compound  system  theory  remark  result
F–Zn pair (neutral atoms, isolated)  lowest-energy state found, classical scattering from the repulsive branch, as a function of c.m. collision energy  scalar-relativistic CCSD(T)  not checked against measurements  MTCS at 100 eV 2.45 Å²; MTCS at 300 eV 1.40 Å²; MTCS at 1000 eV 0.665 Å²; MTCS at 3000 eV 0.306 Å²
gas-phase reaction SnMe3(NH2) → SnMe2(NH2) + Me  -  a collision-limit estimate on r²SCAN-D4//PBE0-D3(BJ)  not checked against measurements  log10(k∞,max/s⁻¹) at 200 °C -9.6; log10(k∞,max/s⁻¹) at 300 °C -4.8; log10(k∞,max/s⁻¹) at 400 °C -1.4
amorphous Si3N4 with 4.3 NH2 and 4.3 NH per nm²  trichloro(cyclopentadienyl)hafnium adsorbed on a full inhibitor layer of acetylacetone (enol) (bound by Hacac + NH2* → C5H7O2* + NH3; 3.4 per nm²), 1.16 nm² cell  HSE06-D3(BJ)//r²SCAN+rVV10  not checked against measurements; one patch of a glass that a learned potential made; the slab has a lower form  molecular adsorption energy, E(surface + molecule) − E(surface) − E(molecule) -1.17 eV
low-density a-InGaZnO4 model with ρ = 5.24 g·cm⁻³  O atom (bonded to 1 In, 1 Ga and 1 Zn at 1.89 to 2.05 Å), sample 4, generated by quenching, no defect introduced  LAK on r²SCAN geometries  such values missed their lab check; a learned potential made the glass  C_Q(¹⁷O) 4.43 MHz
gas-phase reaction VOCl3 + H2O → VOCl2(OH) + HCl  -  CCSD(T)//PBE0-D3(BJ)  not checked against measurements  enthalpy change of the reaction at 298 K 3.0 kJ mol⁻¹
MeNH2 adsorbed on hydroxylated anatase TiO2(001), with 4.7 terminal OH per nm²  coverage 0.78 per nm², reacted: CH6N (with H from the surface, unbound)  rev-vdW-DF2//r²SCAN+rVV10  not checked against measurements; the real surface's reconstruction is left out; other products may be lower  E_ads for reactive adsorption from the gas phase (negative if exothermic) -1.15 eV
hydrolytic cleavage of the zirconium–oxygen bond of the ZrO2 model compound ZrF3-OZr(OH)3 by H2O in an aqueous medium  hydrolysis in pure H₂O, 3 explicit waters in addition to the reactants  ωB97M-V/C-PCM//B3LYP-D4  this method missed its lab check; the change with temperature is unreliable; the metal has fewer neighbors than in many solids, so may react far more easily than its film; the metal may hold too few waters; ωB97M-V's barriers on metals are below measured ones; forms with a further bridge, which can be much lower, were left out  log10 of the reaction rate per bond in 1/s from the Eyring equation for pure water at 80 °C 5.2; log10 of the reaction rate per bond in 1/s from the Eyring equation for pure water at 160 °C 6.5
an isolated pair of neutral Mo and Re atoms  lowest electronic state found, head-on collision, by centre-of-mass energy  scalar-relativistic ωB97M-V  not checked against measurements; lacks spin-orbit coupling, which matters here  closest-approach distance at 1 eV 1.738 angstrom; closest-approach distance at 3 eV 1.663 angstrom; closest-approach distance at 10 eV 1.529 angstrom; closest-approach distance at 30 eV 1.366 angstrom; closest-approach distance at 100 eV 1.151 angstrom
elementary step CH2CH* + * → CH2C* + H* on Al3Ta(110) with Al termination  -  r²SCAN+rVV10//rev-vdW-DF2  the same calculation in rev-vdW-DF2 missed its lab check  forward barrier E_a,fwd, referenced to the adsorbed reactant 0.79 eV
amorphous InZnO_x (In/Zn = 1/5)  H atom (neighbours In at 1.80 Å (which has 4 O), In at 1.90 Å (5 O); nearest O at 2.52 and 2.71 Å) at an O vacancy holding two H (charge 0; as two H on metals; the missing O was bonded to 3 In; nearest metals In at 2.0 Å, In at 2.3 Å, In at 2.8 Å, Zn at 3.5 Å and Zn at 3.6 Å)  r2SCAN  such values missed their lab check, which had only other elements; a learned potential made the glass  electric quadrupole coupling constant C_Q of the ²H nucleus 0.085 MHz; η_Q 0.05
bare Cu(111) versus methylated amorphous SiO2 (a model of SiOCH), with 2.8 Si-CH3 and 1.4 OH per nm²  initial uptake of pentakis(dimethylamido)tantalum after the inhibitor bis(dimethylamino)dimethylsilane (100 Pa; a full layer wherever it stays), precursor at 10 Pa  transition-state theory on optB88-vdW//r²SCAN+rVV10 (no better than guessing on published processes)  r2SCAN+rVV10 missed its lab check on sticking probabilities; first steps on ideal surfaces, not a film's selectivity; one patch of a glass that a learned potential made; the slab may have a lower form; this approach missed its lab check on selectivity; uptake on Cu(111) may be too high; uptake on SiOCH is rough  lg of the substrate-to-substrate uptake rate ratio, Cu(111) divided by SiOCH, T = 150 °C 6.6; lg of the substrate-to-substrate uptake rate ratio, Cu(111) divided by SiOCH, T = 250 °C 6.3; lg of the substrate-to-substrate uptake rate ratio, Cu(111) divided by SiOCH, T = 350 °C 5.8
F⁺ fragment ion production via e⁻ + C2F3Cl → CF2CCl + F⁺ + 2e⁻ in the gas phase  parent molecule: chlorotrifluoroethylene  ωB97M-V//ωB97X-D3(BJ)  -  0 K thermochemical threshold energy 22.54 eV
pristine α-Al2O3(0001)  O atom (bonded to H and C; donating an H bond to O) of intact adsorbed hexafluoroacetylacetone (enol), adsorbed at a surface density of 0.73 × 10¹⁴ per cm²  r²SCAN+rVV10  at best metastable, as a reacted form is lower; a bond of the surface opens  O–H bond length 0.99 angstrom; O–C bond length 1.33 angstrom; length of the hydrogen bond donated to oxygen, measured between H and the acceptor 1.69 angstrom; height above the topmost non-hydrogen atom of the adsorbate-free surface 3.5 angstrom
aqueous reaction [ZrF2(OH)3(H2O)]⁻ (OC-6, S = 0) → [ZrF2(OH)3]⁻ (TBPY-5, S = 0)  reaction balanced with liquid water  PBE0-D3(BJ)/SMD//B3LYP-D4 with no outer waters  not checked against measurements  ΔG° at 25 °C -1.4 kJ mol⁻¹
tetragonal SnO2 (P42/mnm) with 4.17% of the Sn atoms replaced by Ta (1.1×10²¹ cm⁻³)  periodic neutral impurities, r2SCAN lattice of the undoped host, spin-orbit coupling neglected  TASK on r²SCAN geometries  the same calculation in HSE06 missed its lab check  electron optical mass 0.430 m0; unscreened plasma energy ħω_p 1.92 eV
wurtzite Al0.75Sc0.25N with Be on 4.17% of the cation sites and O on 4.17% of the anion sites  stress-free, one quasi-random Al34Sc12Be2N46O2 cell  r2SCAN  the same calculation in r2SCAN+rVV10 missed its lab check  optical dielectric constant normal to the c-axis 4.69; high-frequency dielectric constant parallel to the c axis 4.92
HfO2(-111) (monoclinic, hydroxylated, 2.3 terminal OH nm⁻² + 2.3 bridging OH nm⁻²)  Cl atom (bonded to Si, and to Hf of the surface) of intact adsorbed SiMe3Cl, adsorbed at a surface density of 0.76 × 10¹⁴ per cm²  PBEsol ΔSCF on r²SCAN+rVV10 geometries  its lab check passed, but had no case like this; at best metastable, as a reacted form is lower  Cl 2p3/2 XPS binding energy referred to the vacuum level of the surface before adsorption and calibrated to a single measured peak 205.20 eV
the gas-phase dissociative electron attachment e⁻ + Sn(NHMe)4 → Sn(NHMe)3 + NHMe⁻  -  r²SCAN-D4//ωB97X-D3(BJ)  not checked against measurements  0 K thermochemical threshold energy 2.02 eV
reaction C6H6* → cyclo[CCHCHCHCHCH]* + H* on Si-terminated tetragonal WSi2(112)  -  RPBE//rev-vdW-DF2  -  transition-state energy referenced to the vapour-phase reactant 1.06 eV
excess Si atom in non-crystalline Ru70Ta30  largest interstitial voids as initial sites, relaxed, arithmetic mean over sites  r2SCAN  a learned potential made the glass  net Bader charge on Si at the saddle point of the lowest-barrier jump 0.36 e; V_Bader(Si) at the lowest-barrier saddle point 11.5 Å3; on-site magnetic moment of silicon at the saddle point of the lowest-activation-energy hop 0.0 Bohr magnetons; distance from Si to its nearest atom at the easiest hop's saddle 2.33 angstrom
OH-terminated α-cristobalite SiO2(101) bearing 4.9 single Si–OH groups per square nanometer  F atom (in a molecule with no bond to the surface; bonded to C; one of 6 alike) of intact adsorbed hexafluoroacetylacetone (enol), adsorbed at a surface density of 0.61 × 10¹⁴ per cm²  r²SCAN+rVV10  -  F–C bond length 1.34 angstrom; height above the topmost non-hydrogen atom of the adsorbate-free surface 3.0 angstrom
gas-phase reaction SnCl(OiPr)3 → SnCl(OiPr)2 + OiPr  -  ωB97M(2)//PBE0-D3(BJ)  not checked against measurements  bond dissociation enthalpy, ΔH_298 328.9 kJ mol⁻¹
slab model of the tetragonal ZrO2 (110) surface (P42/nmc, free-standing, 6 cation layers)  hkl in the 3.6 × 3.6 × 5.2 Å cell setting, NH-for-O substitution at 2 per 26 Å² on each face  HSE06 on r²SCAN+rVV10 geometries  not checked against measurements; it may have no barrier to the lower form; sensitive to the arrangement of H; only metastable  absolute vacuum-level difference between the two surfaces 0.01 eV; ionisation potential shift relative to the clean slab (measured from the bulk valence band maximum, averaged over the two faces) -2.01 eV
H-passivated Si(001)-(2×1)  reaction GaCl3(g) + H* → GaCl2* + HCl(g) (exchange with a surface group; the two bonds swap partners) at a surface Ge atom next to Ge, surface cell area 2.36 nm²  rev-vdW-DF2//r²SCAN+rVV10  not checked against measurements  E_a from the adsorbed state 1.01 eV; relative energy of the transition state (zero = separated reactants) 0.36 eV; activation energy of the reverse reaction starting from the adsorbed products 0.75 eV; overall energy barrier including desorption (largest rise from any state to a later one) 1.01 eV